Computed values

Formula & Space group & Case & Theory & Surface energy [J/m²] \\
\hline
β-AlNaO$_{2}$ & - & (100) surface plane & r2SCAN meta-GGA & 1.4 \\
cubic AuSbAs & #198 & (100) surface plane & r2SCAN meta-GGA & 0.4 \\
cubic WV$_{4}$Ti & #216 & (210) surface plane & r2SCAN meta-GGA & 2.8 \\
tetragonal Ni$_{2}$MgF$_{6}$ & #136 & (210) surface plane & r2SCAN+U & 0.9 \\